Calculated properties

## strontium magnesium pyrophosphate (space group P21/c, monoclinic), at 300 K
r2SCAN meta-GGA results
phonon frequency at which cumulative κ_lat reaches 50% of the total: 62 cm⁻¹
phonon frequency at which cumulative κ_lat reaches 90% of the total: 189 cm⁻¹

## YAlSi (space group Cmcm)
r2SCAN meta-GGA results
ħω_ph at 50% of cumulative ρ(77 K): 18 meV

## Na2GeTeO6 (space group P-31c, trigonal), at 300 K
r2SCAN meta-GGA results
median vg (heat carriers, lowest-κ direction): 2.1 km/s
median lifetime of phonons carrying heat along the worst-conducting direction: 11 ps

## erbium monosilicide (space group Cmcm, orthorhombic)
r2SCAN meta-GGA results
ρa(300 K): 64 uOhm cm
b-axis resistivity at room temperature: 35 uOhm cm
resistivity ρc at room temperature: 11 uOhm cm